Computed values

1. bare β-Ga2O3 (010) surface, Cl atom (bonded to 2 Ga of the surface) of reacted ZrCl4 (split into Cl3Zr (on Ga and O) and Cl (on Ga)), surface coverage 0.73 nm⁻²: HSE06 ΔSCF on r²SCAN+rVV10 geometries (remark: not checked against measurements; the surface is metastable, as it has a lower form; other products may be lower) Cl 2p3/2 core-level shift (CLS) from the line of Cl bound to Zr in gas-phase ZrCl4 -0.34 eV
2. the gas-phase ion-pair formation e⁻ + CoCp(CO)(OH2) → CoCp(CO)⁻ + H2O⁺ + e⁻: ωB97M-V//ωB97X-D3(BJ) (remark: not checked against measurements; a ground state's spin is unsure; spin-contaminated) 0 K thermochemical threshold energy 11.96 eV
3. diamond-cubic Ge (Fd-3m), C_Ge–V_Ge pair, at the measured lattice, charge -2, C3v symmetry, local vibrational mode: the only one, 2-fold degenerate: RPBE ω_harm (64-site cell, 1 k-point) 611 cm⁻¹
4. low quartz (SiO2), Mg_Si–Li_i pair, M_tot = 1 μ_B at q = 0, M_tot = 0 μ_B at q = -1: r2SCAN (remark: such values missed their lab check) emission FWHM at 0 K for electron capture in charge state 0 0.56 eV
5. low-density a-InGaZnO4 model with ρ = 4.75 g·cm⁻³, O atom (neighbours Ga at 1.81 Å (which has 4 O), Zn at 1.89 Å (4 O), Zn at 1.93 Å (4 O)), quenched structure 8, no defects, broadening of 1 eV, energy axis shifted so the ZnO peak matches experiment: r²SCAN with half a core hole (remark: not checked against measurements; a learned potential made the glass) O K-edge σ_abs at peak 1 of 2 0.83 Mb, X-ray absorption cross-section σ at the 2nd of 2 O K-edge peaks 1.27 Mb
6. amorphous HfO2 with 6.7 OH per nm², C atom (in a molecule with no bond to the surface; bonded to 3 H and S) of intact adsorbed MeSO3H, coverage 0.84 per nm²: PBEsol ΔSCF on r²SCAN+rVV10 geometries (remark: its lab check passed, but had no case like this; one small patch, and a learned potential made the glass; at best metastable, as a reacted form is lower) C 1s core-level binding energy (CLBE, from the surface's pre-adsorption vacuum level, aligned to one measured peak) 290.21 eV
7. reaction Ru(dmbd)(CO)3* → Ru(CH3C(CH)C(CH2)CH3)(CO)3* + H* on Ru(10-15) precovered with 5.9 O per nm², 1.69 nm² cell, dmbd: 2,3-dimethylbutadiene: optB88-vdW//rev-vdW-DF2 (remark: the same calculation in rev-vdW-DF2 missed its lab check on clean surfaces' barriers; the search may have missed a lower arrangement of the layer) ETS − EIS, with the adsorbed reactant as initial state 1.41 eV, TS energy vs. gas-phase reactant -1.71 eV
8. AuAl2 (Fm-3m), V on Au's site: RPBE on r²SCAN geometries (remark: not checked against measurements) solution energy of V relative to bulk V and bulk Au 3.12 eV